Formula & Space group & Case & Functional & Remark & Result \\
\hline
NaSb & P2₁/c & n-type conduction & r²SCAN + SOC & The undoped crystal's own electrons and holes change the coefficient by 10 μV/K or more up to 10¹⁸ per cm³ at 600 K and up to 10¹⁹ at 900 K, and the second set's often at heavier doping and lower temperature too. Those values hang on the gap, and on giving electrons and holes the same relaxation time. r2SCAN usually makes a gap too narrow. HSE06 gives these bands a gap of 0.89 eV & Seebeck coefficient (1e+18 cm⁻³ doping, 300 K) -422 μV/K; Seebeck coefficient (1e+19 cm⁻³ doping, 300 K) -233 μV/K; Seebeck coefficient (1e+20 cm⁻³ doping, 300 K) -96 μV/K; Seebeck coefficient (1e+21 cm⁻³ doping, 300 K) -37 μV/K \\
pyrochlore Ca₂Nb₂O₇ & - & n-type conduction & r²SCAN + SOC & - & Seebeck coefficient (1e+18 cm⁻³ doping, 300 K) -510 μV/K; Seebeck coefficient (1e+19 cm⁻³ doping, 300 K) -314 μV/K; Seebeck coefficient (1e+20 cm⁻³ doping, 300 K) -140 μV/K; Seebeck coefficient (1e+21 cm⁻³ doping, 300 K) -59 μV/K \\
SrGa2Sb2O7 & R32 & electrons & HSE06 + SOC & - & Seebeck coefficient (1e+18 cm⁻³ doping, 300 K) -609 μV/K; Seebeck coefficient (1e+19 cm⁻³ doping, 300 K) -411 μV/K; Seebeck coefficient (1e+20 cm⁻³ doping, 300 K) -213 μV/K; Seebeck coefficient (1e+21 cm⁻³ doping, 300 K) -45 μV/K \\
GaH2P3O10·2H2O & P2/c & holes & HSE06 + SOC & The holes are so heavy that they may hop rather than move in bands, which the calculation assumes & Seebeck coefficient (1e+18 cm⁻³ doping, 300 K) 699 μV/K; Seebeck coefficient (1e+19 cm⁻³ doping, 300 K) 501 μV/K; Seebeck coefficient (1e+20 cm⁻³ doping, 300 K) 302 μV/K; Seebeck coefficient (1e+21 cm⁻³ doping, 300 K) 102 μV/K \\
AuRhS₂ & R-3m & hole-type charge carriers & r²SCAN + SOC & The undoped crystal's own electrons and holes change the coefficient by 10 μV/K or more up to 10¹⁸ per cm³ at 600 K and up to 10¹⁹ at 900 K, and the second set's often at heavier doping and lower temperature too. Those values, of which some even have their sign reversed, hang on the gap, and on giving electrons and holes the same relaxation time. r2SCAN usually makes a gap too narrow. HSE06 gives these bands a gap of 1.53 eV & Seebeck coefficient (1e+18 cm⁻³ doping, 300 K) 690 μV/K; Seebeck coefficient (1e+19 cm⁻³ doping, 300 K) 491 μV/K; Seebeck coefficient (1e+20 cm⁻³ doping, 300 K) 292 μV/K; Seebeck coefficient (1e+21 cm⁻³ doping, 300 K) 94 μV/K \\
MgSb₂Se₄ & C2/m & n-type conduction & HSE06 + SOC & - & Seebeck coefficient (1e+18 cm⁻³ doping, 300 K) -348 μV/K; Seebeck coefficient (1e+19 cm⁻³ doping, 300 K) -166 μV/K; Seebeck coefficient (1e+20 cm⁻³ doping, 300 K) -57 μV/K \\
K₂S₅Sn₂ & C2/c & hole-type charge carriers & HSE06 + SOC & - & Seebeck coefficient (1e+18 cm⁻³ doping, 300 K) 591 μV/K; Seebeck coefficient (1e+19 cm⁻³ doping, 300 K) 393 μV/K; Seebeck coefficient (1e+20 cm⁻³ doping, 300 K) 203 μV/K; Seebeck coefficient (1e+21 cm⁻³ doping, 300 K) 71 μV/K \\
LaB2O4Cl & P-1 & holes & r²SCAN + SOC & - & Seebeck coefficient (1e+18 cm⁻³ doping, 300 K) 685 μV/K; Seebeck coefficient (1e+19 cm⁻³ doping, 300 K) 486 μV/K; Seebeck coefficient (1e+20 cm⁻³ doping, 300 K) 288 μV/K; Seebeck coefficient (1e+21 cm⁻³ doping, 300 K) 93 μV/K \\
C₃H₉Li₂NO₇S & P-1 & n-type conduction & HSE06 + SOC & The electrons are so heavy that they may hop rather than move in bands, which the calculation assumes & Seebeck coefficient (1e+18 cm⁻³ doping, 300 K) -706 μV/K; Seebeck coefficient (1e+19 cm⁻³ doping, 300 K) -508 μV/K; Seebeck coefficient (1e+20 cm⁻³ doping, 300 K) -308 μV/K; Seebeck coefficient (1e+21 cm⁻³ doping, 300 K) -100 μV/K \\
F₂KO₂P & Pnma & hole-type charge carriers & HSE06 + SOC & The holes are so heavy that they may hop rather than move in bands, which the calculation assumes & Seebeck coefficient (1e+18 cm⁻³ doping, 300 K) 766 μV/K; Seebeck coefficient (1e+19 cm⁻³ doping, 300 K) 568 μV/K; Seebeck coefficient (1e+20 cm⁻³ doping, 300 K) 369 μV/K; Seebeck coefficient (1e+21 cm⁻³ doping, 300 K) 169 μV/K \\
BiO₉P₃ & P2₁/c & hole-type charge carriers & r²SCAN + SOC & - & Seebeck coefficient (1e+18 cm⁻³ doping, 300 K) 609 μV/K; Seebeck coefficient (1e+19 cm⁻³ doping, 300 K) 411 μV/K; Seebeck coefficient (1e+20 cm⁻³ doping, 300 K) 219 μV/K; Seebeck coefficient (1e+21 cm⁻³ doping, 300 K) 67 μV/K \\
LaO₆PdSb & P312 & hole-type charge carriers & HSE06 + SOC & - & Seebeck coefficient (1e+18 cm⁻³ doping, 300 K) 686 μV/K; Seebeck coefficient (1e+19 cm⁻³ doping, 300 K) 488 μV/K; Seebeck coefficient (1e+20 cm⁻³ doping, 300 K) 298 μV/K; Seebeck coefficient (1e+21 cm⁻³ doping, 300 K) 149 μV/K \\
ClOTb & P4/nmm & hole-type charge carriers & HSE06 hybrid DFT & - & Seebeck coefficient (1e+18 cm⁻³ doping, 300 K) 670 μV/K; Seebeck coefficient (1e+19 cm⁻³ doping, 300 K) 472 μV/K; Seebeck coefficient (1e+20 cm⁻³ doping, 300 K) 280 μV/K; Seebeck coefficient (1e+21 cm⁻³ doping, 300 K) 136 μV/K \\
AlGaInSb₃ & Imm2 & hole-type charge carriers & HSE06 + SOC & - & Seebeck coefficient (1e+18 cm⁻³ doping, 300 K) 369 μV/K; Seebeck coefficient (1e+19 cm⁻³ doping, 300 K) 202 μV/K; Seebeck coefficient (1e+20 cm⁻³ doping, 300 K) 75 μV/K \\
CuO₃Ta & C2/m & hole-type charge carriers & HSE06 + SOC & The holes are so heavy that they may hop rather than move in bands, which the calculation assumes & Seebeck coefficient (1e+18 cm⁻³ doping, 300 K) 773 μV/K; Seebeck coefficient (1e+19 cm⁻³ doping, 300 K) 574 μV/K; Seebeck coefficient (1e+20 cm⁻³ doping, 300 K) 376 μV/K; Seebeck coefficient (1e+21 cm⁻³ doping, 300 K) 172 μV/K \\
BiO₃Zn & R3 & hole-type charge carriers & r²SCAN + SOC & The undoped crystal's own electrons and holes change the coefficient by 10 μV/K or more up to 10¹⁸ per cm³ at 600 K and up to 10¹⁹ at 900 K, and the second set's often at heavier doping and lower temperature too. Those values, of which some even have their sign reversed, hang on the gap, and on giving electrons and holes the same relaxation time. r2SCAN usually makes a gap too narrow. HSE06 gives these bands a gap of 1.46 eV & Seebeck coefficient (1e+18 cm⁻³ doping, 300 K) 715 μV/K; Seebeck coefficient (1e+19 cm⁻³ doping, 300 K) 517 μV/K; Seebeck coefficient (1e+20 cm⁻³ doping, 300 K) 319 μV/K; Seebeck coefficient (1e+21 cm⁻³ doping, 300 K) 126 μV/K \\
La₁₁O₂₄Y₅ & C2 & n-type conduction & r²SCAN + SOC & - & Seebeck coefficient (1e+18 cm⁻³ doping, 300 K) -440 μV/K; Seebeck coefficient (1e+19 cm⁻³ doping, 300 K) -246 μV/K; Seebeck coefficient (1e+20 cm⁻³ doping, 300 K) -88 μV/K; Seebeck coefficient (1e+21 cm⁻³ doping, 300 K) -20 μV/K \\
GeSeTh & I4/mmm & n-type conduction & r²SCAN + SOC & The undoped crystal's own electrons and holes change the coefficient by 10 μV/K or more up to 10²¹ per cm³ at 300 K, up to 10²¹ at 600 K and up to 10²¹ at 900 K, and the second set's often at heavier doping and lower temperature too. Those values, of which some even have their sign reversed, hang on the overlap, and on giving electrons and holes the same relaxation time. r2SCAN can close a real gap & Seebeck coefficient (1e+18 cm⁻³ doping, 300 K) 46 μV/K; Seebeck coefficient (1e+19 cm⁻³ doping, 300 K) 46 μV/K; Seebeck coefficient (1e+20 cm⁻³ doping, 300 K) 46 μV/K; Seebeck coefficient (1e+21 cm⁻³ doping, 300 K) -59 μV/K \\
O₂Pr₂Te & I4/mmm & hole-type charge carriers & r²SCAN + SOC & - & Seebeck coefficient (1e+18 cm⁻³ doping, 300 K) 575 μV/K; Seebeck coefficient (1e+19 cm⁻³ doping, 300 K) 386 μV/K; Seebeck coefficient (1e+20 cm⁻³ doping, 300 K) 233 μV/K; Seebeck coefficient (1e+21 cm⁻³ doping, 300 K) 92 μV/K \\
antiperovskite AuORb₃ & - & hole-type charge carriers & HSE06 + SOC & - & Seebeck coefficient (1e+18 cm⁻³ doping, 300 K) 733 μV/K; Seebeck coefficient (1e+19 cm⁻³ doping, 300 K) 535 μV/K; Seebeck coefficient (1e+20 cm⁻³ doping, 300 K) 339 μV/K; Seebeck coefficient (1e+21 cm⁻³ doping, 300 K) 162 μV/K \\
Ca3AlAs3 & Pnma & electrons & HSE06 + SOC & - & Seebeck coefficient (1e+18 cm⁻³ doping, 300 K) -410 μV/K; Seebeck coefficient (1e+19 cm⁻³ doping, 300 K) -218 μV/K; Seebeck coefficient (1e+20 cm⁻³ doping, 300 K) -71 μV/K \\
B₂H₈LiRb & Cmc2₁ & n-type conduction & HSE06 + SOC & - & Seebeck coefficient (1e+18 cm⁻³ doping, 300 K) -444 μV/K; Seebeck coefficient (1e+19 cm⁻³ doping, 300 K) -250 μV/K; Seebeck coefficient (1e+20 cm⁻³ doping, 300 K) -89 μV/K \\
Ag₂BaCaP₂ & P-3m1 & n-type conduction & r²SCAN + SOC & The undoped crystal's own electrons and holes change the coefficient by 10 μV/K or more up to 10¹⁸ per cm³ at 300 K, up to 10¹⁹ at 600 K and up to 10²⁰ at 900 K, and the second set's often at heavier doping and lower temperature too. Those values, of which some even have their sign reversed, hang on the gap, and on giving electrons and holes the same relaxation time. r2SCAN usually makes a gap too narrow. HSE06 gives these bands a gap of 0.56 eV & Seebeck coefficient (1e+18 cm⁻³ doping, 300 K) -496 μV/K; Seebeck coefficient (1e+19 cm⁻³ doping, 300 K) -350 μV/K; Seebeck coefficient (1e+20 cm⁻³ doping, 300 K) -171 μV/K; Seebeck coefficient (1e+21 cm⁻³ doping, 300 K) -59 μV/K \\
Au₄P₁₀Sn & R3m & n-type conduction & r²SCAN + SOC & The undoped crystal's own electrons and holes change the coefficient by 10 μV/K or more up to 10²⁰ per cm³ at 300 K, up to 10²⁰ at 600 K and up to 10²⁰ at 900 K, and the second set's often at heavier doping and lower temperature too. Those values hang on the overlap, and on giving electrons and holes the same relaxation time. r2SCAN can close a real gap. HSE06 gives these bands no gap & Seebeck coefficient (1e+18 cm⁻³ doping, 300 K) 0 μV/K; Seebeck coefficient (1e+19 cm⁻³ doping, 300 K) 0 μV/K; Seebeck coefficient (1e+20 cm⁻³ doping, 300 K) -6 μV/K; Seebeck coefficient (1e+21 cm⁻³ doping, 300 K) -21 μV/K \\
Ba2Zr3O8 & C2/m & holes & r²SCAN + SOC & - & Seebeck coefficient (1e+18 cm⁻³ doping, 300 K) 761 μV/K; Seebeck coefficient (1e+19 cm⁻³ doping, 300 K) 562 μV/K; Seebeck coefficient (1e+20 cm⁻³ doping, 300 K) 365 μV/K; Seebeck coefficient (1e+21 cm⁻³ doping, 300 K) 174 μV/K \\
K2MgB4N4H20 & I41/a & electrons & r²SCAN + SOC & - & Seebeck coefficient (1e+18 cm⁻³ doping, 300 K) -500 μV/K; Seebeck coefficient (1e+19 cm⁻³ doping, 300 K) -304 μV/K; Seebeck coefficient (1e+20 cm⁻³ doping, 300 K) -129 μV/K; Seebeck coefficient (1e+21 cm⁻³ doping, 300 K) -27 μV/K \\
AgAsK₂ & Cmcm & n-type conduction & r²SCAN + SOC & - & Seebeck coefficient (1e+18 cm⁻³ doping, 300 K) -417 μV/K; Seebeck coefficient (1e+19 cm⁻³ doping, 300 K) -224 μV/K; Seebeck coefficient (1e+20 cm⁻³ doping, 300 K) -76 μV/K; Seebeck coefficient (1e+21 cm⁻³ doping, 300 K) -34 μV/K \\
RbLiCrO4 & P31c & holes & HSE06 + SOC & - & Seebeck coefficient (1e+18 cm⁻³ doping, 300 K) 746 μV/K; Seebeck coefficient (1e+19 cm⁻³ doping, 300 K) 548 μV/K; Seebeck coefficient (1e+20 cm⁻³ doping, 300 K) 352 μV/K; Seebeck coefficient (1e+21 cm⁻³ doping, 300 K) 174 μV/K \\
Ca₃O₇Si₂ & P2₁/c & hole-type charge carriers & HSE06 + SOC & - & Seebeck coefficient (1e+18 cm⁻³ doping, 300 K) 646 μV/K; Seebeck coefficient (1e+19 cm⁻³ doping, 300 K) 448 μV/K; Seebeck coefficient (1e+20 cm⁻³ doping, 300 K) 254 μV/K; Seebeck coefficient (1e+21 cm⁻³ doping, 300 K) 77 μV/K \\
GaGePSr₂ & P2₁/m & hole-type charge carriers & HSE06 + SOC & - & Seebeck coefficient (1e+18 cm⁻³ doping, 300 K) 370 μV/K; Seebeck coefficient (1e+19 cm⁻³ doping, 300 K) 184 μV/K; Seebeck coefficient (1e+20 cm⁻³ doping, 300 K) 61 μV/K \\
KHC3O2 & P21/c & electrons & r²SCAN + SOC & The electrons are so heavy that they may hop rather than move in bands, which the calculation assumes & Seebeck coefficient (1e+18 cm⁻³ doping, 300 K) -749 μV/K; Seebeck coefficient (1e+19 cm⁻³ doping, 300 K) -550 μV/K; Seebeck coefficient (1e+20 cm⁻³ doping, 300 K) -352 μV/K; Seebeck coefficient (1e+21 cm⁻³ doping, 300 K) -149 μV/K \\
GaO₆Y₃ & Cmc2₁ & hole-type charge carriers & HSE06 + SOC & - & Seebeck coefficient (1e+18 cm⁻³ doping, 300 K) 666 μV/K; Seebeck coefficient (1e+19 cm⁻³ doping, 300 K) 467 μV/K; Seebeck coefficient (1e+20 cm⁻³ doping, 300 K) 270 μV/K; Seebeck coefficient (1e+21 cm⁻³ doping, 300 K) 78 μV/K \\